Formula	Symmetry	System	Functional	Remark	Result
orthorhombic SnMo₃Te₈	#25	sheared by +2.25% between the [100] and [001] axes	LDA	-	electronic DOS in a window of about ±0.4 eV centered on the Fermi energy 0.378 states/eV per atom; energy difference ΔE with respect to the unstrained lattice 1.577 meV atom⁻¹; shear stress 0.875 GPa
rhombohedral Ti₂Ta₅C₆Si	#160	-	optB88-vdW	-	electronic DOS in a window of about ±0.4 eV centered on the Fermi energy 0.415 states/eV per atom
HfZrTiN3	P3m1	-1.6% biaxial strain in the (0001) plane	LDA	-	electronic DOS in a window of about ±0.4 eV centered on the Fermi energy 0.329 states/eV per atom; energy difference ΔE with respect to the unstrained lattice 9.392 meV atom⁻¹; direction-averaged in-plane stress σip (positive for tension) -8.676 GPa
tetragonal Ti₂ZrBa₃Se₉	#99	+2.4% isotropic strain within the (100) plane	PBEsol	-	electronic DOS in a window of about ±0.4 eV centered on the Fermi energy 0.241 states/eV per atom; energy difference ΔE with respect to the unstrained lattice 6.107 meV atom⁻¹; direction-averaged in-plane stress σip (positive for tension) 1.627 GPa
TaReS2Te2	Imm2	-1.5% biaxial strain in the (010) plane	PBE	-	electronic DOS in a window of about ±0.4 eV centered on the Fermi energy 0.486 states/eV per atom
trigonal Co₉NbTa₂	#164	+3% uniaxial deformation along [11-20]	TPSS	-	electronic DOS in a window of about ±0.4 eV centered on the Fermi energy 0.982 states/eV per atom
Hf3Ti5N8	P2/m	+2% biaxial strain in the (001) plane	r²SCAN+rVV10	-	electronic DOS in a window of about ±0.4 eV centered on the Fermi energy 0.399 states/eV per atom
hexagonal ZnPt₂La	#194	-	PBE	doubtful: the average over energy may be far from the value at the Fermi level itself, and can even change the other way	electronic DOS in a window of about ±0.4 eV centered on the Fermi energy 0.456 states/eV per atom
tetragonal Al₄RhRu₃	#123	ordered P4/mmm structure with 33% unlike-atom pairs	LAK	doubtful	electronic DOS in a window of about ±0.4 eV centered on the Fermi energy 0.519 states/eV per atom
orthorhombic In₁₂CuAg₂Au	#25	-	SCAN	-	electronic DOS in a window of about ±0.4 eV centered on the Fermi energy 0.320 states/eV per atom
orthorhombic NbTa₂TiO₈	#71	-	r2SCAN	-	electronic DOS in a window of about ±0.4 eV centered on the Fermi energy 0.497 states/eV per atom
L10 AuPd	#123	-	PBEsol	-	electronic DOS in a window of about ±0.4 eV centered on the Fermi energy 0.693 states/eV per atom; total energy with respect to the R-3m-ordered phase -18.57 meV atom⁻¹